Within r²SCAN, MgNiAu2 (space group P4/mmm) is found to have a DOS(EF) (with SOC) of 0.25 per eV per atom.
Within r²SCAN, CaHg2CdF8 (space group No. 119) is found to have a main component Vzz of the EFG tensor at F of -2.59 ×10²¹ V/m² and a η of the EFG at F of 0.30.